* SiO$_2$ on strained Si$_{0.75}$Ge$_{0.25}$(001), lattice-matched in-plane to Si, Si dangling bond (backed by two Si and one Ge, a model of the Pb1 centre) near the interface, 1.0 Å into the Si0.75Ge0.25 from interface 1, total charge 0, reaction: Si• + HF → Si-F + H: r2SCAN (remark: one path at one site in one model; an end point may not be fully relaxed; the path dips below its start; not checked against measurements) energy change from the isolated neutral dangling bond and gaseous HF to the initial state -0.24 eV